{"compound": "WMo2SnTe8", "space_group": "Pm", "system": "sheet, 2 layers", "method": "PBE+D3(BJ)", "cleavage energy E_cl [J/m²]": 0.59}